Q: What does HSE06 ΔSCF on r2SCAN+rVV10 geometries give for a Xe atom (bonded to Hf of the surface) of reacted XeF2 (split into Xe (on Hf) and 2 × F (on Hf)) on pristine (001) facet of m-HfO2 (coverage 0.95 per nm²) (remark: not checked against measurements; the surface is metastable, as it has a lower form; other products may be lower)?
A: The ΔE_B(Xe 3d5/2) relative to Xe bound to 2 F in XeF2(g) is -4.17 eV.